Computed values

| Formula | Space group | Method | Mean bond length at the Nb site for 8-fold coordination [Å] |
|---|---|---|---|
| Ta3NbSe16I2 | F222, No. 22 | PBEsol | 2.650 |